First-principles data

a-InGaO (In:Ga = 1:1), O atom (bonded to 1 In and 2 Ga; 2.71 Å from the defect) at an O vacancy (charge 0; the missing O was bonded to 3 In and 1 Ga; nearest metals Ga at 1.6 Å, In at 2.1 Å, In at 2.6 Å, In at 2.6 Å and Ga at 3.6 Å) | DFT (r2SCAN) (remark: not checked against measurements; a learned potential made the glass; with the core hole its sign may differ) | initial-state O 1s core-level shift (CLS) from the mean O binding energy in the defect-free film: 0.66 eV | O 1s binding energy shift without final-state effects, relative to the same atom in the absence of the defect: 0.26 eV
amorphous 3:1:1 indium-gallium-zinc oxide, O atom (bonded to 1 In, 1 Ga and 2 Zn; 2.77 Å from the defect) at an O vacancy with one H 3.9 Å away (charge -1; as H on metal; the missing O was bonded to 2 In and 1 Zn; the metals nearest to the vacant site are Ga at 1.1 Å, Zn at 1.8 Å, Zn at 2.0 Å, In at 3.3 Å and Zn at 3.4 Å) | DFT (r2SCAN) (remark: not checked against measurements; a learned potential made the glass; it may ionize in a larger cell; metals trap two of the electrons, and in HSE06 such forms are almost never as stable as charge +1; without the cell's charged background, about 0.2 eV higher per unit of positive charge; with the core hole its sign may differ) | initial-state O 1s core-level shift (CLS) from the mean O binding energy in the defect-free film: 0.30 eV | O 1s binding energy shift without final-state effects, relative to the same atom in the absence of the defect: -0.17 eV
amorphous In-Ga oxide (In:Ga = 2:1), O atom (of a hydroxyl; neighbours Ga at 2.02 Å (which has 5 O), In at 2.14 Å (4 O), In at 2.48 Å (6 O); H at 0.977 Å; 0.98 Å from the defect) at interstitial H (charge -1; as a hydroxyl; nearest metals Ga at 2.5 Å, In at 2.5 Å, In at 2.9 Å, In at 2.9 Å and Ga at 2.9 Å) | DFT (r2SCAN) (remark: not checked against measurements; a learned potential made the glass; metals trap two of the electrons, and in HSE06 such forms are almost never as stable as charge +1; includes a lasting rearrangement of the glass; without the cell's charged background, about 0.2 eV higher per unit of positive charge; with the core hole its sign may differ) | initial-state O 1s core-level shift (CLS) from the mean O binding energy in the defect-free film: 0.92 eV | O 1s binding energy shift without final-state effects, relative to the same atom in the absence of the defect: 0.58 eV
amorphous In-Ga-Zn oxide (In:Ga:Zn = 10:1:1), O atom (bonded to 3 In; 2.70 Å from the defect) (the higher in shift of 2 such) at an O vacancy with one H 2.1 Å away (charge -1; as H on metal; the missing O was bonded to 3 In and 1 Zn; the metals nearest to the vacant site are In at 1.6 Å, In at 1.8 Å, Zn at 2.4 Å, In at 2.8 Å and In at 3.5 Å) | DFT (r2SCAN) (remark: not checked against measurements; a learned potential made the glass; it may ionize in a larger cell; metals trap two of the electrons, and in HSE06 such forms are almost never as stable as charge +1; without the cell's charged background, about 0.2 eV higher per unit of positive charge; with the core hole its sign may differ) | initial-state O 1s core-level shift (CLS) from the mean O binding energy in the defect-free film: 0.08 eV | O 1s binding energy shift without final-state effects, relative to the same atom in the absence of the defect: 0.09 eV
a-GaZnO (Ga:Zn = 5:1), O atom (bonded to 3 Ga; 3.92 Å from the defect) at an O vacancy (charge +2; the missing O was bonded to 3 Ga; nearest metals Ga at 1.9 Å, Ga at 2.6 Å, Ga at 2.8 Å, Ga at 3.0 Å and Ga at 3.0 Å) | DFT (r2SCAN) (remark: not checked against measurements; a learned potential made the glass; includes a lasting rearrangement of the glass; without the cell's charged background, about 0.2 eV higher per unit of positive charge; with the core hole its sign may differ) | initial-state O 1s core-level shift (CLS) from the mean O binding energy in the defect-free film: -0.12 eV | O 1s binding energy shift without final-state effects, relative to the same atom in the absence of the defect: -0.14 eV
a-InZnO (In:Zn = 5:1), O atom (bonded to 4 In; 3.02 Å from the defect) at an O vacancy holding one H (charge +1; as H on metal; the missing O was bonded to 4 In; nearest metals In at 2.1 Å, In at 2.2 Å, In at 2.2 Å, In at 2.4 Å and In at 3.8 Å) | DFT (r2SCAN) (remark: not checked against measurements; a learned potential made the glass; includes a lasting rearrangement of the glass; without the cell's charged background, about 0.2 eV higher per unit of positive charge; with the core hole its sign may differ) | initial-state O 1s core-level shift (CLS) from the mean O binding energy in the defect-free film: 0.01 eV | O 1s binding energy shift without final-state effects, relative to the same atom in the absence of the defect: -0.01 eV
a-GaZnO (Ga:Zn = 1:5), O atom (bonded to 4 Zn; 2.87 Å from the defect) at an O vacancy holding one H (charge -1; as H on metal; the missing O was bonded to 2 Ga and 1 Zn; nearest metals Ga at 1.6 Å, Zn at 2.0 Å, Ga at 2.9 Å, Zn at 3.0 Å and Zn at 3.3 Å) | DFT (r2SCAN) (remark: not checked against measurements; a learned potential made the glass; metals trap two of the electrons, and in HSE06 such forms are almost never as stable as charge +1; without the cell's charged background, about 0.2 eV higher per unit of positive charge; with the core hole its sign may differ) | initial-state O 1s core-level shift (CLS) from the mean O binding energy in the defect-free film: 0.23 eV | O 1s binding energy shift without final-state effects, relative to the same atom in the absence of the defect: 0.09 eV
a-InGaO (In:Ga = 3:1), O atom (bonded to 2 In and 1 Ga; 3.29 Å from the defect) at an O vacancy (charge 0; the missing O was bonded to 2 In and 1 Ga; nearest metals In at 1.9 Å, In at 2.1 Å, Ga at 2.1 Å, In at 3.4 Å and In at 3.5 Å) | DFT (r2SCAN) (remark: not checked against measurements; a learned potential made the glass; it may ionize in a larger cell; with the core hole its sign may differ) | initial-state O 1s core-level shift (CLS) from the mean O binding energy in the defect-free film: -0.51 eV | O 1s binding energy shift without final-state effects, relative to the same atom in the absence of the defect: 0.05 eV
amorphous In-Ga-Zn oxide (In:Ga:Zn = 2:3:1), O atom (bonded to 2 In and 1 Ga; 3.01 Å from the defect) at interstitial H (charge -1; as a hydroxyl; nearest metals Ga at 2.5 Å, In at 2.7 Å, Ga at 2.9 Å, In at 2.9 Å and Ga at 3.1 Å) | DFT (r2SCAN) (remark: not checked against measurements; a learned potential made the glass; metals trap two of the electrons, and in HSE06 such forms are almost never as stable as charge +1; without the cell's charged background, about 0.2 eV higher per unit of positive charge; with the core hole its sign may differ) | initial-state O 1s core-level shift (CLS) from the mean O binding energy in the defect-free film: -0.91 eV | O 1s binding energy shift without final-state effects, relative to the same atom in the absence of the defect: -0.22 eV
a-GaZnO (Ga:Zn = 2:1), O atom (bonded to 2 Ga and 1 Zn; 2.91 Å from the defect) at an O vacancy (charge 0; the missing O was bonded to 2 Ga and 1 Zn; nearest metals Ga at 1.5 Å, Ga at 1.6 Å, Zn at 3.3 Å, Ga at 3.3 Å and Ga at 3.5 Å) | DFT (r2SCAN) (remark: not checked against measurements; a learned potential made the glass; with the core hole its sign may differ) | initial-state O 1s core-level shift (CLS) from the mean O binding energy in the defect-free film: -0.53 eV | O 1s binding energy shift without final-state effects, relative to the same atom in the absence of the defect: -0.15 eV
amorphous In-Ga-Zn oxide (In:Ga:Zn = 1:3:2), O atom (bonded to 3 Ga; 2.71 Å from the defect) at an O vacancy with one H 3.9 Å away (charge -1; as H on metal; the missing O was bonded to 2 Ga and 1 Zn; the metals nearest to the vacant site are Zn at 1.2 Å, Ga at 1.8 Å, Ga at 2.2 Å, Zn at 3.1 Å and Zn at 3.6 Å) | DFT (r2SCAN) (remark: not checked against measurements; a learned potential made the glass; metals trap two of the electrons, and in HSE06 such forms are almost never as stable as charge +1; includes a lasting rearrangement of the glass; without the cell's charged background, about 0.2 eV higher per unit of positive charge; with the core hole its sign may differ) | initial-state O 1s core-level shift (CLS) from the mean O binding energy in the defect-free film: 0.18 eV | O 1s binding energy shift without final-state effects, relative to the same atom in the absence of the defect: -0.15 eV
amorphous 2:1:2 indium-gallium-zinc oxide, O atom (bonded to 2 In and 1 Zn; to 3 In and 1 Zn without the defect; 3.48 Å from the defect) at an O vacancy (charge +2; the missing O was bonded to 2 In, 1 Ga and 1 Zn; nearest metals Ga at 1.6 Å, Zn at 2.1 Å, In at 2.6 Å, In at 2.8 Å and Zn at 3.4 Å) | DFT (r2SCAN) (remark: not checked against measurements; a learned potential made the glass; without the cell's charged background, about 0.2 eV higher per unit of positive charge; with the core hole its sign may differ) | initial-state O 1s core-level shift (CLS) from the mean O binding energy in the defect-free film: -0.56 eV | O 1s binding energy shift without final-state effects, relative to the same atom in the absence of the defect: -0.02 eV
amorphous 5:1:3 indium-gallium-zinc oxide, O atom (bonded to 2 In and 2 Zn; 2.87 Å from the defect) at interstitial H (charge +1; as a hydroxyl; nearest metals Zn at 2.4 Å, Ga at 2.4 Å, In at 2.4 Å, In at 2.5 Å and Zn at 2.6 Å) | DFT (r2SCAN) (remark: not checked against measurements; a learned potential made the glass; without the cell's charged background, about 0.2 eV higher per unit of positive charge; with the core hole its sign may differ) | initial-state O 1s core-level shift (CLS) from the mean O binding energy in the defect-free film: 0.19 eV | O 1s binding energy shift without final-state effects, relative to the same atom in the absence of the defect: -0.03 eV
amorphous 1:3:6 indium-gallium-zinc oxide, O atom (bonded to 1 Ga and 2 Zn; 3.36 Å from the defect) at an O vacancy holding one H (charge -1; as H on metal; the missing O was bonded to 1 Ga and 3 Zn; nearest metals Zn at 1.9 Å, Zn at 2.0 Å, Ga at 2.1 Å, Zn at 2.7 Å and Ga at 2.8 Å) | DFT (r2SCAN) (remark: not checked against measurements; a learned potential made the glass; metals trap two of the electrons, and in HSE06 such forms are almost never as stable as charge +1; without the cell's charged background, about 0.2 eV higher per unit of positive charge; with the core hole its sign may differ) | initial-state O 1s core-level shift (CLS) from the mean O binding energy in the defect-free film: -0.05 eV | O 1s binding energy shift without final-state effects, relative to the same atom in the absence of the defect: -0.07 eV
amorphous-phase InGaZnO4, O atom (bonded to 1 In, 1 Ga and 1 Zn; 3.35 Å from the defect) at an O vacancy with one H 2.1 Å away (charge -1; as H on metal; the missing O was bonded to 1 Ga and 2 Zn; the metals nearest to the vacant site are Zn at 1.4 Å, Ga at 1.6 Å, Zn at 2.8 Å, Zn at 3.4 Å and Zn at 3.6 Å) | DFT (r2SCAN) (remark: not checked against measurements; a learned potential made the glass; metals trap two of the electrons, and in HSE06 such forms are almost never as stable as charge +1; without the cell's charged background, about 0.2 eV higher per unit of positive charge; with the core hole its sign may differ) | initial-state O 1s core-level shift (CLS) from the mean O binding energy in the defect-free film: 0.08 eV | O 1s binding energy shift without final-state effects, relative to the same atom in the absence of the defect: 0.06 eV
amorphous Ga-Zn oxide (Ga:Zn = 1:1), O atom (bonded to 2 Ga and 1 Zn; 3.36 Å from the defect) at interstitial H (charge -1; as a hydroxyl; nearest metals Ga at 2.4 Å, Ga at 2.6 Å, Zn at 2.7 Å, Ga at 2.8 Å and Ga at 2.8 Å) | DFT (r2SCAN) (remark: not checked against measurements; a learned potential made the glass; metals trap two of the electrons; without the cell's charged background, about 0.2 eV higher per unit of positive charge; with the core hole its sign may differ) | initial-state O 1s core-level shift (CLS) from the mean O binding energy in the defect-free film: -0.62 eV | O 1s binding energy shift without final-state effects, relative to the same atom in the absence of the defect: 0.22 eV
amorphous Ga-Zn oxide (Ga:Zn = 1:2), O atom (bonded to 1 Ga and 3 Zn; 3.79 Å from the defect) at an O vacancy holding two H (charge 0; as two H on metals; the missing O was bonded to 1 Ga and 3 Zn; nearest metals Zn at 2.0 Å, Ga at 2.2 Å, Zn at 2.3 Å, Zn at 2.3 Å and Ga at 3.3 Å) | DFT (r2SCAN) (remark: not checked against measurements; a learned potential made the glass; with the core hole its sign may differ) | initial-state O 1s core-level shift (CLS) from the mean O binding energy in the defect-free film: 0.27 eV | O 1s binding energy shift without final-state effects, relative to the same atom in the absence of the defect: 0.04 eV
a-InZnO (In:Zn = 2:1), O atom (bonded to 3 In; 2.50 Å from the defect) at interstitial H (charge +1; as a hydroxyl; nearest metals In at 2.6 Å, In at 2.6 Å, In at 2.6 Å, In at 2.7 Å and Zn at 2.8 Å) | DFT (r2SCAN) (remark: not checked against measurements; a learned potential made the glass; includes a lasting rearrangement of the glass; without the cell's charged background, about 0.2 eV higher per unit of positive charge; with the core hole its sign may differ) | initial-state O 1s core-level shift (CLS) from the mean O binding energy in the defect-free film: -0.01 eV | O 1s binding energy shift without final-state effects, relative to the same atom in the absence of the defect: -0.24 eV
a-InGaO (In:Ga = 1:2), O atom (bonded to 1 In and 3 Ga; to 3 Ga without the defect; 2.43 Å from the defect) at interstitial H (charge -1; as H on metal; nearest metals Ga at 1.7 Å, In at 2.1 Å, Ga at 2.5 Å, Ga at 3.1 Å and Ga at 3.4 Å) | DFT (r2SCAN) (remark: not checked against measurements; a learned potential made the glass; usually not the lowest form at this charge; without the cell's charged background, about 0.2 eV higher per unit of positive charge; with the core hole its sign may differ) | initial-state O 1s core-level shift (CLS) from the mean O binding energy in the defect-free film: 0.45 eV | O 1s binding energy shift without final-state effects, relative to the same atom in the absence of the defect: -0.31 eV
amorphous 3:2:1 indium-gallium-zinc oxide, O atom (bonded to 1 In, 2 Ga and 1 Zn; 2.51 Å from the defect) at an O vacancy holding one H (charge +1; as H on metal; the missing O was bonded to 2 In, 1 Ga and 1 Zn; nearest metals Ga at 1.8 Å, Zn at 2.1 Å, In at 2.2 Å, In at 2.5 Å and In at 3.4 Å) | DFT (r2SCAN) (remark: not checked against measurements; a learned potential made the glass; without the cell's charged background, about 0.2 eV higher per unit of positive charge; with the core hole its sign may differ) | initial-state O 1s core-level shift (CLS) from the mean O binding energy in the defect-free film: 0.60 eV | O 1s binding energy shift without final-state effects, relative to the same atom in the absence of the defect: 0.19 eV
amorphous 1:2:1 indium-gallium-zinc oxide, O atom (bonded to 1 In, 1 Ga and 1 Zn; 3.67 Å from the defect) at interstitial H (charge -1; as H on metal; nearest metals In at 1.7 Å, Ga at 2.5 Å, Ga at 3.1 Å, Ga at 3.1 Å and In at 3.2 Å) | DFT (r2SCAN) (remark: not checked against measurements; a learned potential made the glass; usually not the lowest form at this charge; without the cell's charged background, about 0.2 eV higher per unit of positive charge; with the core hole its sign may differ) | initial-state O 1s core-level shift (CLS) from the mean O binding energy in the defect-free film: -0.41 eV | O 1s binding energy shift without final-state effects, relative to the same atom in the absence of the defect: -0.09 eV
a-InGaO (In:Ga = 1:5), O atom (bonded to 3 Ga; 3.76 Å from the defect) at an O vacancy (charge +2; the missing O was bonded to 3 Ga; nearest metals Ga at 1.8 Å, Ga at 2.3 Å, Ga at 2.4 Å, Ga at 2.5 Å and In at 3.5 Å) | DFT (r2SCAN) (remark: not checked against measurements; a learned potential made the glass; without the cell's charged background, about 0.2 eV higher per unit of positive charge; with the core hole its sign may differ) | initial-state O 1s core-level shift (CLS) from the mean O binding energy in the defect-free film: 0.71 eV | O 1s binding energy shift without final-state effects, relative to the same atom in the absence of the defect: 0.20 eV
a-InZnO (In:Zn = 1:1), O atom (bonded to 2 In and 2 Zn; 2.97 Å from the defect) at an O vacancy (charge 0; the missing O was bonded to 1 In and 2 Zn; nearest metals In at 1.2 Å, Zn at 1.8 Å, Zn at 1.8 Å, In at 3.4 Å and Zn at 3.5 Å) | DFT (r2SCAN) (remark: not checked against measurements; a learned potential made the glass; with the core hole its sign may differ) | initial-state O 1s core-level shift (CLS) from the mean O binding energy in the defect-free film: 0.19 eV | O 1s binding energy shift without final-state effects, relative to the same atom in the absence of the defect: 0.12 eV
amorphous In-Ga-Zn oxide (In:Ga:Zn = 2:1:3), O atom (bonded to 1 In and 2 Zn; 4.00 Å from the defect) at an O vacancy with one H 3.6 Å away (charge -1; as H on metal; the missing O was bonded to 1 In, 2 Ga and 1 Zn; the metals nearest to the vacant site are Ga at 1.3 Å, In at 1.7 Å, Zn at 2.7 Å, Ga at 3.1 Å and Zn at 3.3 Å) | DFT (r2SCAN) (remark: not checked against measurements; a learned potential made the glass; metals trap two of the electrons, and in HSE06 such forms are almost never as stable as charge +1; without the cell's charged background, about 0.2 eV higher per unit of positive charge; with the core hole its sign may differ) | initial-state O 1s core-level shift (CLS) from the mean O binding energy in the defect-free film: -0.13 eV | O 1s binding energy shift without final-state effects, relative to the same atom in the absence of the defect: -0.04 eV
amorphous 5:1:6 indium-gallium-zinc oxide, O atom (bonded to 2 In and 2 Zn; 3.52 Å from the defect) at an O vacancy with one H 2.4 Å away (charge -1; as H on metal; the missing O was bonded to 1 In and 2 Zn; the metals nearest to the vacant site are Zn at 1.5 Å, Zn at 1.6 Å, In at 2.4 Å, Zn at 2.8 Å and Zn at 2.9 Å) | DFT (r2SCAN) (remark: not checked against measurements; a learned potential made the glass; it may ionize in a larger cell; metals trap two of the electrons, and in HSE06 such forms are almost never as stable as charge +1; without the cell's charged background, about 0.2 eV higher per unit of positive charge; with the core hole its sign may differ) | initial-state O 1s core-level shift (CLS) from the mean O binding energy in the defect-free film: -0.27 eV | O 1s binding energy shift without final-state effects, relative to the same atom in the absence of the defect: -0.32 eV
a-InZnO (In:Zn = 1:3), O atom (bonded to 1 In and 3 Zn; 3.11 Å from the defect) at interstitial H (charge -1; as a hydroxyl; nearest metals Zn at 2.5 Å, Zn at 2.6 Å, Zn at 2.7 Å, Zn at 2.7 Å and Zn at 2.8 Å) | DFT (r2SCAN) (remark: not checked against measurements; a learned potential made the glass; it may ionize in a larger cell; metals trap two of the electrons, and in HSE06 such forms are almost never as stable as charge +1; includes a lasting rearrangement of the glass; without the cell's charged background, about 0.2 eV higher per unit of positive charge; with the core hole its sign may differ) | initial-state O 1s core-level shift (CLS) from the mean O binding energy in the defect-free film: 0.23 eV | O 1s binding energy shift without final-state effects, relative to the same atom in the absence of the defect: -0.22 eV
amorphous In-Ga-Zn oxide (In:Ga:Zn = 1:1:4), O atom (bonded to 1 In, 1 Ga and 1 Zn; 3.15 Å from the defect) at an O vacancy (charge 0; the missing O was bonded to 3 Zn; nearest metals Zn at 1.6 Å, Zn at 1.7 Å, Zn at 2.1 Å, Zn at 3.0 Å and Zn at 3.0 Å) | DFT (r2SCAN) (remark: not checked against measurements; a learned potential made the glass; with the core hole its sign may differ) | initial-state O 1s core-level shift (CLS) from the mean O binding energy in the defect-free film: -0.38 eV | O 1s binding energy shift without final-state effects, relative to the same atom in the absence of the defect: 0.21 eV
amorphous-phase Ga2O3, O atom (bonded to 3 Ga; 2.65 Å from the defect) at an O vacancy holding one H (charge -1; as H on metal; the missing O was bonded to 3 Ga; nearest metals Ga at 1.6 Å, Ga at 1.9 Å, Ga at 2.1 Å, Ga at 3.2 Å and Ga at 3.4 Å) | DFT (r2SCAN) (remark: not checked against measurements; a learned potential made the glass; metals trap two of the electrons; without the cell's charged background, about 0.2 eV higher per unit of positive charge; with the core hole its sign may differ) | initial-state O 1s core-level shift (CLS) from the mean O binding energy in the defect-free film: 0.16 eV | O 1s binding energy shift without final-state effects, relative to the same atom in the absence of the defect: -0.05 eV